Simulation summary

[r2SCAN] hexagonal Sc₅MgAg₃ in #193: electronic density of states at the Fermi level N(EF) = 1.18 per eV per atom
[r²SCAN+U] trigonal BaMnAsO₆ in #149: electronic density of states at the Fermi level N(EF) = 0.14 per eV per atom
[r2SCAN] rhombohedral Ir₄ZnAl₃ in #166: electronic density of states at the Fermi level N(EF) = 0.13 per eV per atom
[r2SCAN] type-I clathrate Ba₄Ga₃Si₂₀: electronic density of states at the Fermi level N(EF) = 0.59 per eV per atom
[r2SCAN] tetragonal CaCoBN in #129: electronic density of states at the Fermi level N(EF) = 0.32 per eV per atom
[r2SCAN] orthorhombic Zr₅Si₂Te₂ in #64: electronic density of states at the Fermi level N(EF) = 0.32 per eV per atom
[r2SCAN] hexagonal Sc₃PdGa₃Ge₂ in #189: electronic density of states at the Fermi level N(EF) = 0.40 per eV per atom
[r2SCAN] tetragonal V₅RhIr₄ in #123: electronic density of states at the Fermi level N(EF) = 0.88 per eV per atom
[r2SCAN] monoclinic Ba₅Pd₂Zn₅ in #12: electronic density of states at the Fermi level N(EF) = 0.69 per eV per atom
[r2SCAN] Ta4MoAs4 in I4/m: electronic density of states at the Fermi level N(EF) = 0.30 per eV per atom
[r2SCAN] tetragonal Ti₃Co₂Au in #123: electronic density of states at the Fermi level N(EF) = 0.72 per eV per atom
[r2SCAN] rhombohedral BaMg₂Ni₉ in #166: electronic density of states at the Fermi level N(EF) = 0.83 per eV per atom